{"formula": "monoclinic HfO2 with a fluorinated (001) face carrying bridging fluorine at an areal density of 7.6 nm⁻²", "case": "surface Hf atom (bonded to 4 O and 2 F, and to O of the adsorbate; 1.0 Å below the adsorbate-free surface's top heavy atom) beside intact adsorbed iPrOH, 0.95 nm⁻² coverage", "xc": "PBEsol ΔSCF on r2SCAN+rVV10 geometries", "remark": "its lab check passed, but had no case like this; one of several forms of this termination; the surface is metastable, as it has a lower form; less sure for a transition metal in a compound", "core-level Hf 4f7/2 binding-energy shift (relative to the substrate's own line) [eV]": 0.13}
{"formula": "1 ML H(fcc)/Ru(0001)", "case": "Hf atom (in C16H41HfN4, which has no bond to the surface; bonded to 4 N) of reacted Hf(NEt2)4 (turned into C16H41HfN4 (with H from the slab, with no bond to the surface)), 0.63 nm⁻² coverage", "xc": "RPBE ΔSCF on r2SCAN+rVV10 geometries", "remark": "not checked against measurements; other products may be lower; a charge-transfer final state, so the main line may lie higher; less sure for a transition metal in a compound", "core-level Hf 4f7/2 binding-energy shift (relative to Hf bonded to 4 N in gaseous Hf(NEt2)4, after adding the adsorbate-free surface's work function) [eV]": 0.91}